compound & space group & case & theory & remark & result \\
\hline
ZrAu2Zn & Fm-3m, #225 & - & DFT (PBEsol) & - & density of states within about 0.2 eV of the Fermi energy 0.400 states/eV per atom; Fermi-surface average of vF 6.804 10⁵ m/s; directionally averaged bare plasma frequency 5.420 eV; ρ0λ averaged over transport directions 12.29 10⁻¹⁶ Ω m² \\
La2Pd2O3N & Fmmm, #69 & - & DFT (PBEsol) & - & density of states within about 0.2 eV of the Fermi energy 0.279 states/eV per atom; G_VRH 63.61 GPa; Young's modulus (Voigt–Reuss–Hill average) 168.2 GPa; Poisson's ratio (Voigt–Reuss–Hill average) 0.322; polycrystalline longitudinal elastic wave velocity vl 5.429 km/s; isotropic aggregate VS 2.779 km/s \\
LaPtSi3 & I4mm, #107 & lattice fixed to that of LaPtGe3 & HSE06 hybrid DFT & - & density of states within about 0.2 eV of the Fermi energy 0.220 states/eV per atom \\
TiPt2Cu & I4/mmm, #139 & - & rSCAN & - & density of states within about 0.2 eV of the Fermi energy 0.425 states/eV per atom; Fermi-surface average of vF 5.024 10⁵ m/s \\
Hf4NiAl & I422 & - & DFT (PBEsol) & - & density of states within about 0.2 eV of the Fermi energy 1.131 states/eV per atom; G_VRH 23.65 GPa; Young's modulus (Voigt–Reuss–Hill average) 66.83 GPa; elastic modulus C11 173.6 GPa; elastic modulus C12 106.3 GPa; elastic modulus C13 106.8 GPa \\
TaCoRh & C2/m & -0.5% biaxial strain in the (001) plane & BEEF-vdW & - & density of states within about 0.2 eV of the Fermi energy 0.780 states/eV per atom; strain energy 0.969 meV/atom; avg. in-plane stress (+ = tension) -2.045 GPa \\
ZrPd2Sn & P6_3/mmc, #194 & - & HSE06 hybrid DFT & - & density of states within about 0.2 eV of the Fermi energy 0.507 states/eV per atom \\
BaNi3Zn2 & P6/mmm, #191 & - & TM & - & density of states within about 0.2 eV of the Fermi energy 0.437 states/eV per atom \\
V4GaGe & P4/mmm & -2% biaxial strain in the (001) plane & DFT (PBEsol) & - & density of states within about 0.2 eV of the Fermi energy 0.726 states/eV per atom; strain energy 11.56 meV/atom; avg. in-plane stress (+ = tension) -7.223 GPa \\
Mo3N2 & R-3m & - & MS0 & - & density of states within about 0.2 eV of the Fermi energy 0.511 states/eV per atom \\
Mg3Ga & Pm-3m, #221 & - & r2SCAN meta-GGA & - & density of states within about 0.2 eV of the Fermi energy 0.349 states/eV per atom; Fermi-surface average of vF 10.50 10⁵ m/s \\
Cu4S3O & I-42m, #121 & at 7.5 gigapascals & TPSS & - & density of states within about 0.2 eV of the Fermi energy 0.413 states/eV per atom \\
GaB2As2Sb & Imm2, #44 & - & HSE06 hybrid DFT & - & density of states within about 0.2 eV of the Fermi energy 0.030 states/eV per atom \\
Mo2Al3 & P4/m, #83 & - & LAK & - & density of states within about 0.2 eV of the Fermi energy 0.574 states/eV per atom \\
Y2PtCu & Fm-3m, #225 & lattice fixed to that of Y2PtAg & DFT-LDA & - & density of states within about 0.2 eV of the Fermi energy 0.650 states/eV per atom; Fermi-surface average of vF 5.300 10⁵ m/s \\
TiSn2Se6 & C2/m & - & optB88-vdW & - & density of states within about 0.2 eV of the Fermi energy 0.240 states/eV per atom \\
TiV2Ru & F-43m, #216 & at 3 gigapascals & DFT (PBEsol) & - & density of states within about 0.2 eV of the Fermi energy 1.102 states/eV per atom; Fermi-surface average of vF 3.918 10⁵ m/s \\
LiPd2Si & Fm-3m, #225 & - & HSE06 hybrid DFT & - & density of states within about 0.2 eV of the Fermi energy 0.332 states/eV per atom; Fermi-surface average of vF 9.592 10⁵ m/s \\
Mn2RuSi & F-43m, #216 & - & OFR2 & doubtful & density of states within about 0.2 eV of the Fermi energy 0.305 states/eV per atom; Fermi-surface average of vF 2.349 10⁵ m/s; spin polarization near EF 89.95 %; maximum atom-resolved spin moment 2.599 μB \\
W2MoGeC4 & P3m1, #156 & (11-20) biaxial strain, ε = -0.5% & HSE03 & - & density of states within about 0.2 eV of the Fermi energy 0.374 states/eV per atom; strain energy 0.631 meV/atom; avg. in-plane stress (+ = tension) -1.735 GPa \\
Zr4CuGa & I422, #97 & - & DFT (PBEsol) & - & density of states within about 0.2 eV of the Fermi energy 1.029 states/eV per atom; G_VRH 35.08 GPa; Young's modulus (Voigt–Reuss–Hill average) 95.68 GPa; elastic modulus C11 178.1 GPa; elastic modulus C12 77.92 GPa; elastic modulus C13 95.46 GPa \\
In2Ga2NSb3 & P3m1, #156 & - & DFT (PBEsol) & - & density of states within about 0.2 eV of the Fermi energy 0.317 states/eV per atom \\
HfSnSe2Te2 & C2/m, #12 & - & mBEEF & - & density of states within about 0.2 eV of the Fermi energy 0.414 states/eV per atom \\
Re3Si4 & I4/mmm, #139 & lattice fixed to that of Mn3Si4 & DFT (PBEsol) & - & density of states within about 0.2 eV of the Fermi energy 0.276 states/eV per atom \\
nickel(II) telluride & Cmcm, #63 & lattice fixed to that of PtTe & r2SCAN meta-GGA & - & density of states within about 0.2 eV of the Fermi energy 0.759 states/eV per atom; Fermi-surface average of vF 4.115 10⁵ m/s; directionally averaged bare plasma frequency 4.413 eV; ρ0λ averaged over transport directions 12.97 10⁻¹⁶ Ω m² \\
Hf2TiTe6 & P-3m1 & +2% biaxial strain in the (0001) plane, other dimensions held & optB88-vdW & - & density of states within about 0.2 eV of the Fermi energy 0.382 states/eV per atom \\
Ti3Pt & Pm-3n, #223 & (111) biaxial strain, ε = -2% & DFT-LDA & - & density of states within about 0.2 eV of the Fermi energy 1.134 states/eV per atom; strain energy 10.18 meV/atom; avg. in-plane stress (+ = tension) -5.662 GPa \\
V3PtN & Pmmm, #47 & - & r2SCAN meta-GGA & - & density of states within about 0.2 eV of the Fermi energy 0.778 states/eV per atom \\
SrC6 & R-3m & - & vdW-DF3-opt1 & - & density of states within about 0.2 eV of the Fermi energy 0.231 states/eV per atom \\
LaRu2Si2N & I4/mmm, #139 & - & HSE06 hybrid DFT & - & density of states within about 0.2 eV of the Fermi energy 0.130 states/eV per atom; G_VRH 71.96 GPa; Young's modulus (Voigt–Reuss–Hill average) 191.6 GPa; elastic modulus C11 275.5 GPa; elastic modulus C12 130.5 GPa; elastic modulus C13 153.0 GPa \\
ZrPt2Zn & Fm-3m, #225 & - & r2SCAN meta-GGA & - & density of states within about 0.2 eV of the Fermi energy 0.470 states/eV per atom; Fermi-surface average of vF 7.328 10⁵ m/s; directionally averaged bare plasma frequency 6.178 eV; ρ0λ averaged over transport directions 9.477 10⁻¹⁶ Ω m² \\
Sc4In2O & I4/mmm, #139 & - & AM05 & - & density of states within about 0.2 eV of the Fermi energy 0.579 states/eV per atom \\